Computed values

W<sub>2</sub>Mo<sub>3</sub>AlN<sub>6</sub> [P3m1, trigonal]
functional: r2SCAN+SOC
density of states within about 0.4 eV of the Fermi level: 0.554 states/eV per atom

Pd<sub>12</sub>In<sub>3</sub>Sb [P4/mmm, tetragonal], neutral Vac<sub>In</sub> (site 2 of 2), 32-atom supercell
functional: OFR2
density of states within about 0.4 eV of the Fermi level: 0.751 states/eV per atom